Simulation summary

With r²SCAN+rVV10, we obtain for monoclinic Ga₂Te₂S (space group Cc) a centroid of the Ga-projected phonon DOS of 165 cm^-1, a centroid of the Te-projected phonon DOS of 104 cm^-1 and a centroid of the S-projected phonon DOS of 246 cm^-1.

Calculations on orthorhombic CaC₂O₄ (space group Pmna) with DFT (r2SCAN) yield a centroid of the Ca-projected phonon DOS of 230 cm^-1, a centroid of the C-projected phonon DOS of 966 cm^-1 and a centroid of the O-projected phonon DOS of 501 cm^-1.

With DFT (r2SCAN), we obtain for tetragonal CuGaGeS₄ (space group I4̄) a centroid of the Cu-projected phonon DOS of 118 cm^-1, a centroid of the Ga-projected phonon DOS of 180 cm^-1, a centroid of the Ge-projected phonon DOS of 206 cm^-1 and a centroid of the S-projected phonon DOS of 268 cm^-1.

With r²SCAN+rVV10, we obtain for half-Heusler CePtBi a phonon band centre of 97 cm^-1, a Debye temperature from the mean phonon frequency of 185 K, a widest gap in the phonon density of states of 26 cm^-1, a ZPVE of 18.0 meV per atom and a specific heat capacity at constant volume c_V (T = 298 K) of 0.135 J/g·K.

With r²SCAN+rVV10, we obtain for monoclinic Si(SO₄)₂ (space group C2/m) a centroid of the Si-projected phonon DOS of 481 cm^-1, a centroid of the S-projected phonon DOS of 677 cm^-1 and a centroid of the O-projected phonon DOS of 550 cm^-1.

Calculations on tetragonal BaAl₄As₂O₁₂ (space group I4/m) with DFT (r2SCAN) yield a centroid of the Ba-projected phonon DOS of 98 cm^-1, a centroid of the Al-projected phonon DOS of 436 cm^-1, a centroid of the As-projected phonon DOS of 330 cm^-1 and a centroid of the O-projected phonon DOS of 527 cm^-1.

With DFT (r2SCAN), we obtain for orthorhombic KNaS (space group Pnma) a centroid of the K-projected phonon DOS of 114 cm^-1, a centroid of the Na-projected phonon DOS of 169 cm^-1 and a centroid of the S-projected phonon DOS of 170 cm^-1.

With DFT (r2SCAN), we obtain for double perovskite NaLa₂OsO₆ a centroid of the Na-projected phonon DOS of 254 cm^-1, a centroid of the La-projected phonon DOS of 126 cm^-1, a centroid of the Os-projected phonon DOS of 189 cm^-1 and a centroid of the O-projected phonon DOS of 399 cm^-1.

With r²SCAN+U, we obtain for tetragonal MnHfSnO₆ (space group P4₂nm) a centroid of the Mn-projected phonon DOS of 336 cm^-1, a centroid of the Hf-projected phonon DOS of 152 cm^-1, a centroid of the Sn-projected phonon DOS of 209 cm^-1 and a centroid of the O-projected phonon DOS of 463 cm^-1.

With r²SCAN+rVV10, we obtain for monoclinic C₄H₆MnN₆O₃ (space group P2₁/c) a centroid of the Mn-projected phonon DOS of 169 cm^-1, a centroid of the C-projected phonon DOS of 841 cm^-1, a centroid of the O-projected phonon DOS of 385 cm^-1, a centroid of the N-projected phonon DOS of 579 cm^-1 and a centroid of the H-projected phonon DOS of 1676 cm^-1.

With DFT (r2SCAN), we obtain for rhombohedral ZnSnAsP (space group R3m) a phonon band centre of 182 cm^-1, a Debye temperature from the mean phonon frequency of 349 K, a widest gap in the phonon density of states of 77 cm^-1, a ZPVE of 33.9 meV per atom and a specific heat capacity at constant volume c_V (T = 298 K) of 0.318 J/g·K.

With r²SCAN+rVV10, we obtain for monoclinic Cs₂CaThTe₄ (space group P2/m) a centroid of the Cs-projected phonon DOS of 57 cm^-1, a centroid of the Ca-projected phonon DOS of 154 cm^-1, a centroid of the Th-projected phonon DOS of 88 cm^-1 and a centroid of the Te-projected phonon DOS of 89 cm^-1.